DFT results

bare Co(0001), recoil ejection of Co from the surface, kick 50° from the outward normal at a random open azimuth to the Co atom, which has 9 Co-Co bonds to the surface and is outermost, 0.63 nm² cell at 0 K, one trajectory after a recoil of 8.514 eV by r2SCAN molecular dynamics => net upward shift of the cobalt atom 117.78 fs into the trajectory 3.53 angstrom, net upward shift of the cobalt atom 148.63 fs into the trajectory 4.01 angstrom, net upward shift of the cobalt atom 194.07 fs into the trajectory 4.52 angstrom